DFT results

Calculations on tetragonal Ti4InGe7 [I-4m2] with r2SCAN meta-GGA yield a V/N of 16.6 Å³ per atom.
Calculations on tetragonal Ba2V2O5 [P4/mmm] with r2SCAN+U yield a vanadium electric field gradient (Vzz) of -2.68 ×10²¹ V/m², a vanadium electric field gradient (EFG) asymmetry parameter of 0.00, a magnitude of the V quadrupole coupling constant of 3.37 MHz and a highest zero-field quadrupole resonance frequency of the V nuclei of 0.722 MHz.
With r2SCAN meta-GGA, we obtain for Ag2Au3 [C2/m] a ħω_p (intraband, unscreened) of 8.24 eV, a smallest eigenvalue of the unscreened plasma frequency tensor of 7.80 eV, a Q_LSP (−ε′/ε″) at 633 nm of 6.4, a solar absorptance αs (opaque) of 17 %, a fraction of daylight transmitted by a 10-nm-thick film of 64 % and a spectral width of the indefinite-permittivity range of 0.00 eV.
Calculations on tetragonal NiPd4In5 [P4/mmm] with r2SCAN meta-GGA yield a modulus of elasticity in shear of 36.0 GPa, an E-modulus of 99.1 GPa, a Poisson's ratio σ of 0.38, a mass per unit volume of 10.4 g/cm3, a bulk modulus (K) of 135 GPa and a universal anisotropy index A^U of 2.1.